DFT results

| compound | space group | system | method | average DOS within approximately ±0.4 eV of the Fermi level [states/eV per atom] |
|---|---|---|---|---|
| Zr₄CN₃ | Pmmm | B(C), substituted fraction x = 1/4 | GGA-PBE | 0.307 |